First-principles data

Calculations on orthorhombic Li₃NpS₄ (Fmmm) with PBEsol+SOC yield a density of states within about 0.4 eV of the Fermi energy of 0.550 states/eV per atom, a maximum local spin moment of 2.116 μ_B and a maximum absolute site-resolved orbital moment m_orb of 3.099 μ_B. Calculations on orthorhombic nickel digermanide (Cmce) (+2% biaxial strain in the (010) plane) with PBEsol yield a density of states within about 0.4 eV of the Fermi energy of 0.380 states/eV per atom and an average in-plane normal stress (+ tensile, − compressive) of 4.560 GPa.